{"compound": "Gd₃Rb₂TlS₆", "space_group": "C2/m, no. 12", "method": "PET-OMat-S (machine-learned potential)", "isotropic shear modulus μ (Hill approximation) [GPa]": 25.46, "VRH Young's modulus [GPa]": 63.45, "maximum phonon frequency at Γ (simulation cell) [cm⁻¹]": 254.2, "formation energy referenced to the R-3m phases of GdTlS₂ and GdRbS₂ [meV/atom]": -3.324, "Poisson's ratio (Voigt–Reuss–Hill average)": 0.246, "speed of sound (longitudinal, polycrystalline) [km s⁻¹]": 3.829}